* product complex of the vapor-phase ligand redistribution PtH(CH3)(CO)2 + BH3 → PtH2(CO)2 + BH2CH3, multiplicity = 1: ωB97X-D3(BJ) B–C separation for the bond created by the reaction 1.60 angstrom, B-C Mayer bond order (bond formed by the reaction) 1.15